Calculated properties

Crystal & Space group & Case & Theory & Remark & Mean biaxial stress (tension positive) [GPa] \\
\hline
tetragonal Cu₆Ca₂P₅ & I4/mmm & -1% biaxial strain in the (001) plane & GGA-PBE & doubtful & -1.626 \\
cubic WS₃ & Pm-3m & +2.4% biaxial strain in the (111) plane & r²SCAN & - & 2.879 \\
monoclinic AlB₃N₄ & C2/m & -1% biaxial strain in the (001) plane & r2SCAN+rVV10 & - & -6.997 \\
Hg2ZnTe3 & C2 & +2% biaxial strain in the (100) plane & GGA-PBE & - & 0.270 \\